First-principles data

crystal & theory & minimum bond length from adsorbed-species hafnium to surface nitrogen [Å] & shortest Hf(adsorbate)–Hf(surface) bond length [Å] & minimum bond length from adsorbed-species chlorine to surface hafnium [Å] & minimum bond length from adsorbed-species hydrogen to surface hafnium [Å] & intra-adsorbate Hf–Cl bond length [Å] & intra-adsorbate Hf–H bond length [Å] \\
\hline
HfHCl$_{2}$ adsorbate on the Hf/N-terminated HfN(100) facet & rev-vdW-DF2 & 2.12 & 3.05 & 2.67 & 2.00 & 2.46 & 1.97 \\